{"formula": "perovskite BaTiO3 with 4 Na for Ba and 4 Nb for Ti in 8 formula units", "case": "one quasi-random cell, stress-free", "xc": "r2SCAN+rVV10", "remark": "not checked against measurements", "formation energy relative to 0.5 perovskite BaTiO3 + 0.5 perovskite NaNbO3 [meV per formula unit]": 144.2}